Computed values

We ran r²SCAN with HSE06 band edges on MoNi on top of a-HfO<sub>2</sub> (remark: a learned potential made the glass; doubtful) and found that its φ<sub>Bp</sub> is 3.81 eV.
We ran HSE06 + spin-orbit coupling on the interface of Al<sub>0.1875</sub>Ga<sub>0.8125</sub>Sb with AlSb, (001) orientation, at the in-plane lattice constant of InAs and found that its conduction band offset E<sub>c</sub>(AlSb) − E<sub>c</sub>(Al<sub>0.1875</sub>Ga<sub>0.8125</sub>Sb) is 0.242 eV, its valence band offset E<sub>v</sub>(Al<sub>0.1875</sub>Ga<sub>0.8125</sub>Sb) − E<sub>v</sub>(AlSb) is 0.367 eV, its calculated band gap of Al<sub>0.1875</sub>Ga<sub>0.8125</sub>Sb is 0.810 eV and its calculated band gap of AlSb is 1.42 eV.
We ran r2SCAN on Fe13Ge3 in Pm-3m and found that its formation energy is 0.0 eV/atom.
We ran r²SCAN+rVV10 on the AsS<sub>2</sub>(100)/Ca<sub>2</sub>Sn(001) interface and found that its interfacial work of separation is 1.64 J/m2, its shortest distance across the interface is 2.50 angstrom and its dipole-induced potential shift at the interface is 1.57 eV.